First-principles data

According to r2SCAN+rVV10, the 8-formula-unit SrTiO3 perovskite supercell with 3 Ca substituted for Sr (one quasi-random cell, stress-free, space group Pm) (remark: not checked against measurements) has a maximum displacement of oxygen atoms from their ideal sites of 0.37 Å. At the binary-encounter-Bethe (BEB) theory on Hartree-Fock orbitals with an ωB97M-V threshold level, gaseous Rh(CO)(CNMe) (name: carbonyl(methyl isocyanide)rhodium) (remark: not checked against measurements; Hartree-Fock's electronic state may differ from DFT's) shows a Maxwellian EII rate coefficient at kT_e = 2 eV of 8.6e-16 m³/s, a Maxwellian EII rate coefficient at kT_e = 3 eV of 4.7e-15 m³/s, a Maxwellian EII rate coefficient at kT_e = 5 eV of 2.3e-14 m³/s and a Maxwellian EII rate coefficient at kT_e = 10 eV of 1e-13 m³/s.